According to DFT (r2SCAN), NdCo2Al in Pmma, no. 51 has an average volume per atom of 18.0 Å^3/atom.
According to DFT (r2SCAN), the MnFeB(101) surface in Fmmm, no. 69 has an electron work function of 3.87 eV.
At the DFT (r2SCAN) level, the HfNi2Pt(212) surface in P4/mmm, no. 123 (treated as non-magnetic) shows a surface energy of 2.34 J/m^2.
At the r2SCAN+rVV10 level, ordered K0.5Li0.5YGeS3 in P21/m, no. 11 shows a shear modulus of 19 GPa and a Young's modulus E of 47 GPa.
At the r2SCAN+rVV10 level, niobium trisulfide-I in P-1, no. 2 shows a net magnetization of 0.00 Bohr magnetons per atom.
According to DFT (r2SCAN), the Na8CaZnW2N8(10-1) surface in C2, no. 5 has an E_vac − E_VBM of 4.11 eV.
At the r2SCAN+U level, LiMg2NiO4 in C2/m shows an average volume per atom of 8.8 Å^3/atom.
According to DFT (r2SCAN), MnAl30HfO48 in P1 has an average volume per atom of 8.5 Å^3/atom.
At the r2SCAN+U level, CaMnHfO4 in Pmc21, no. 26 shows an enthalpy of formation of -3.16 eV atom⁻¹.
At the DFT-PBEsol level, the ordered TaNiIn0.75Ga0.25(221) surface in P-43m, no. 215 (treated as non-magnetic) (remark: may be polar) shows a surface energy of 2.31 J/m^2.
At the DFT (r2SCAN) level, C_i in La2Pt5B2 in P4/mmm, no. 123 shows a C binding energy (one added atom) of 0.98 eV, an effective volume of one added carbon atom of 8.0 Å^3 and a change in total magnetic moment of the cell on adding one C atom of 0.00 Bohr magnetons.
According to DFT (r2SCAN), Li2SrB14 in P4/mbm, no. 127 has a density of 2.70 g cm⁻³, a decomposition energy ΔEd (compound minus competing phases) of 51 meV per atom and an atomisation energy per atom of 5.69 eV atom⁻¹.
Experiment gives AlF3 (R-3c) a density of 3.2 g/cm³ and a cohesive energy of 2067.5 kJ/mol (298 K, enthalpy of atomisation at 298.15 K). According to DFT (r2SCAN), ReO3-type aluminum fluoride has a density of 3.00 g cm⁻³, a decomposition energy ΔEd (compound minus competing phases) of 10 meV per atom and an atomisation energy per atom of 5.41 eV atom⁻¹.
According to hybrid DFT (HSE06), TlSmS2 in R-3m (remark: 4f levels left out) has a computed electronic band gap of 2.19 eV.
According to r2SCAN+rVV10, Sn3(SO4)2(SeO4)4 in P21/c, no. 14 has an electron effective mass for density of states calculations of 0.55 m_0, a valence-band DOS effective mass of 12.25 m_0, a smallest vertical gap to the next band up among states near the conduction band edge of 0.44 eV, a minimum directional electron effective mass of 0.46 m_0, a heaviest principal electron mass of 0.74 m_0 and a splitting between the spin-up and spin-down conduction band minima of 0.00 eV.
According to the study of a defect (r2SCAN, against HSE06's band edges), F_i in AlSiAsO6 in P42nm, no. 102 has a formation energy of the defect with the Fermi level at mid-gap, under growth conditions that favour it of 6.50 eV and an interstitial incorporation energy of fluorine from its elemental phase, with the Fermi level at the centre of the band gap of 3.72 eV.
According to r2SCAN+rVV10, the ordered Ge0.25Si0.75C(100) surface in Pmn21, no. 31 has a surface energy of 2.95 J/m^2.
At the hybrid DFT (HSE06) level, Ba12HfO8(O2)6 in I4/mmm shows a computed electronic band gap of 3.17 eV.
At the hybrid DFT (HSE06) level, Sr2CrWO6 in C2/m shows a computed electronic band gap of 0.00 eV.
According to r2SCAN+rVV10, neutral V_Te in ordered In0.5Al0.5Te in I4/mcm, no. 140 (under tellurium-rich conditions) has a formation energy of 2.69 eV.
According to DFT (r2SCAN), the TiNi4As2(211) surface in P42/mnm, no. 136 has an electron work function of 4.65 eV.
At the r2SCAN+rVV10 level, ordered Ta0.75Nb0.25 in Fm-3m, no. 225 shows a computed electronic band gap of 0.00 eV.
According to DFT (r2SCAN), IrPt3Sb4 in P-3m1, no. 164 has a shear modulus of 38 GPa and a Young's modulus E of 105 GPa.
According to r2SCAN+rVV10, ordered MgZr0.5Ti0.5N2 in P2/m, no. 10 has a compression modulus of 205 GPa.